Calculations on TaTi2Mo5 (I4/mmm) with r2SCAN yield a resistivity from phonons at 300 K (in the basal plane) of 12.77 μΩ cm, a resistivity from phonons at 300 K (along c) of 12.30 μΩ cm, an electron-phonon coupling constant λ of 0.696 and an electrons' mean free path at 300 K of 5.248 nm. Calculations on Zr3C2N (P-3m1) with r2SCAN yield a resistivity from phonons at 300 K (in the basal plane) of 10.56 μΩ cm, a resistivity from phonons at 300 K (along c) of 18.02 μΩ cm, an electron-phonon coupling constant λ of 0.312 and an electrons' mean free path at 300 K of 13.95 nm. With r2SCAN, we obtain for tetragonal SrRu2Si2 (I4/mmm) a resistivity from phonons at 300 K (in the basal plane) of 24.02 μΩ cm, a resistivity from phonons at 300 K (along c) of 37.81 μΩ cm, an electron-phonon coupling constant λ of 0.230 and an electrons' mean free path at 300 K of 10.55 nm. Calculations on tetragonal NbTa4 (I4/mmm) (lattice parameters set to NbW4 values) with r2SCAN yield a resistivity from phonons at 300 K (in the basal plane) of 11.95 μΩ cm, a resistivity from phonons at 300 K (along c) of 13.98 μΩ cm, an electron-phonon coupling constant λ of 0.937 and an electrons' mean free path at 300 K of 3.749 nm. Calculations on Ti2Ni2GeSi (P4mm) with PBEsol (remark: doubtful) yield a resistivity from phonons at 300 K (in the basal plane) of 35.47 μΩ cm, a resistivity from phonons at 300 K (along c) of 42.87 μΩ cm, an electron-phonon coupling constant λ of 0.149 and an electrons' mean free path at 300 K of 8.686 nm. Calculations on Pd5InGe (P4/mmm) with r2SCAN yield a resistivity from phonons at 300 K (in the basal plane) of 7.714 μΩ cm, a resistivity from phonons at 300 K (along c) of 6.822 μΩ cm, an electron-phonon coupling constant λ of 0.172 and an electrons' mean free path at 300 K of 20.71 nm. With PBEsol, we obtain for SrCu2GeP (I4mm) (on the lattice of SrPd2GeP) a resistivity from phonons at 300 K (in the basal plane) of 25.21 μΩ cm, a resistivity from phonons at 300 K (along c) of 26.75 μΩ cm, an electron-phonon coupling constant λ of 0.450 and an electrons' mean free path at 300 K of 7.728 nm. With r2SCAN, we obtain for hexagonal HfZr2N3 (P-6m2) a resistivity from phonons at 300 K (in the basal plane) of 42.66 μΩ cm, a resistivity from phonons at 300 K (along c) of 10.27 μΩ cm, an electron-phonon coupling constant λ of 0.409 and an electrons' mean free path at 300 K of 7.481 nm. Calculations on L10 PtCd with r2SCAN yield a resistivity from phonons at 300 K (in the basal plane) of 4.540 μΩ cm, a resistivity from phonons at 300 K (along c) of 2.701 μΩ cm, an electron-phonon coupling constant λ of 0.163 and an electrons' mean free path at 300 K of 32.78 nm. With r2SCAN, we obtain for Mg6AgSn (P4/mmm) (on the lattice of Mg6InSn) a resistivity from phonons at 300 K (in the basal plane) of 10.70 μΩ cm, a resistivity from phonons at 300 K (along c) of 9.769 μΩ cm, an electron-phonon coupling constant λ of 0.414 and an electrons' mean free path at 300 K of 11.97 nm. With r2SCAN, we obtain for tetragonal SrCaRu2Ge2 (P4mm) (remark: doubtful) a resistivity from phonons at 300 K (in the basal plane) of 45.50 μΩ cm, a resistivity from phonons at 300 K (along c) of 262.8 μΩ cm, an electron-phonon coupling constant λ of 0.187 and an electrons' mean free path at 300 K of 8.532 nm. With r2SCAN, we obtain for tetragonal NbPd6Sn (P4/mmm) a resistivity from phonons at 300 K (in the basal plane) of 37.76 μΩ cm, a resistivity from phonons at 300 K (along c) of 34.17 μΩ cm, an electron-phonon coupling constant λ of 0.304 and an electrons' mean free path at 300 K of 6.299 nm. With r2SCAN, we obtain for tetragonal NbCu2Zn3 (P4/mmm) a resistivity from phonons at 300 K (in the basal plane) of 9.544 μΩ cm, a resistivity from phonons at 300 K (along c) of 15.67 μΩ cm, an electron-phonon coupling constant λ of 0.397 and an electrons' mean free path at 300 K of 9.612 nm. With PBEsol, we obtain for tetragonal Pd5CdSe (P4/mmm) a resistivity from phonons at 300 K (in the basal plane) of 24.11 μΩ cm, a resistivity from phonons at 300 K (along c) of 16.98 μΩ cm, an electron-phonon coupling constant λ of 0.224 and an electrons' mean free path at 300 K of 15.53 nm. With r2SCAN, we obtain for tetragonal Mg4CuZn (I422) a resistivity from phonons at 300 K (in the basal plane) of 5.396 μΩ cm, a resistivity from phonons at 300 K (along c) of 5.958 μΩ cm, an electron-phonon coupling constant λ of 0.244 and an electrons' mean free path at 300 K of 22.35 nm. With r2SCAN, we obtain for hexagonal LuNiZn4 (P-6m2) a resistivity from phonons at 300 K (in the basal plane) of 29.16 μΩ cm, a resistivity from phonons at 300 K (along c) of 17.93 μΩ cm, an electron-phonon coupling constant λ of 0.538 and an electrons' mean free path at 300 K of 6.154 nm.